DFT results

Experiment gives undoped GaP (F-43m) a band gap of 2.27 eV. GGA-PBE predicts that neutral V_Ga in zincblende gallium(III) phosphide (32-atom supercell) (remark: doubtful: the moment doesn't fit the electron count, so bands are partly filled on this k-mesh) has a calculated widest gap near the Fermi level of 1.227 eV and a calculated gap between filled and empty levels of 0.000 eV.